Computed values

1. NbO$_2$ (niobium dioxide) (Immm): r²SCAN+D4 density ρ 5.24 g/cc, E$_{hull}$ (compound itself excluded from the hull) 47 meV atom⁻¹; vs measured: NbO2 (I41/a): density 5.9 g/cm³ (X-ray)
2. ordered MgTe$_{0.25}$Se$_{0.5}$S$_{0.25}$ (I$\bar{4}$2m): r2SCAN meta-GGA clamped-ion permittivity ε$_∞$ computed with the r2SCAN functional 4.38
3. Ir$_4$NiY (P$\bar{6}$m2): r2SCAN meta-GGA formation energy from the elements -0.40 eV/atom
4. PdPrSn (P$\bar{6}$2m): GGA-PBE formation energy from the elements -0.89 eV/atom
5. CdKP (P$\bar{6}$m2): r2SCAN meta-GGA clamped-ion permittivity ε$_∞$ computed with the r2SCAN functional 8.13
6. Ba$_2$Mo$_2$O$_9$Ti$_3$ (P4/mmm), spin polarisation off: GGA-PBE volume 12.5 Å³/atom
7. CsO$_3$Ru (P6$_3$/mmc): r²SCAN+rVV10 largest site-resolved magnetic moment 1.19 μB, saturation magnetisation μ_0M_s 0.00 T, energy change from FM to the most stable non-FM ordering -240 meV per magnetic atom
8. F$_9$Fr$_5$Pb$_2$ (I4/mmm): r2SCAN meta-GGA density ρ 6.70 g/cc, E$_{hull}$ (compound itself excluded from the hull) 11 meV atom⁻¹